Simulation summary

1. AgIn₂AsS₂ (No. 9): r²SCAN+rVV10 calculated density 5.16 g cm⁻³, signed distance to the hull of all other phases (positive above) 52 meV per atom, E_coh per atom 3.41 eV per atom
2. inverse trirutile Mn₂TeO₆ (No. 136): HSE06 hybrid DFT theoretical lowest direct bandgap 2.29 eV
3. Sm3GaO6 (Cmc21): r2SCAN meta-GGA E_form -3.36 eV per atom
4. Ba₂La₂MgTi₃O₁₂ (No. 166): HSE06 hybrid DFT theoretical energy band gap 3.93 eV